First-principles data

amorphous SiO$_{2}$ with 4.1 OH/nm², HfI4 adsorbed on a full inhibitor layer of (dimethylamino)trimethylsilane (bound by SiMe3(NMe2) + H* → SiC3H9* + C2H7N; 2.8 per nm²), 1.45 nm² cell | r²SCAN+rVV10 (remark: one patch of a glass that a learned potential made; the slab has a lower form) | closest approach of the molecule's I to any inhibitor H atom: 3.05 Å | h(Hf) of the precursor above the uppermost heavy atom of the unperturbed layer: 2.1 Å | q$_{Bader}$ of the adsorbed molecule: 0.04 e
W(110) (clean surface), HfI4 adsorbed on a full inhibitor layer of bis(dimethylamino)dimethylsilane (bound by SiMe2(NMe2)2 → SiC4H12N* + C2H6N*; 1.3 per nm²), 1.48 nm² cell | r²SCAN+rVV10 (remark: it binds more strongly between the inhibitors) | closest approach of the molecule's I to any inhibitor H atom: 3.10 Å | h(Hf) of the precursor above the uppermost heavy atom of the unperturbed layer: 3.2 Å | q$_{Bader}$ of the adsorbed molecule: -0.07 e
bare TiN(100), SiH2I2 adsorbed on a full inhibitor layer of butanethiol (bound by BuSH → C4H9S* + ½ H2; 5.6 per nm²), less one molecule per cell,, 1.78 nm² cell | r²SCAN+rVV10 (remark: the reference layer relaxed to a lower form) | closest approach of the molecule's I to any inhibitor H atom: 3.03 Å | h(Si) of the precursor above the uppermost heavy atom of the unperturbed layer: 2.0 Å | q$_{Bader}$ of the adsorbed molecule: 0.04 e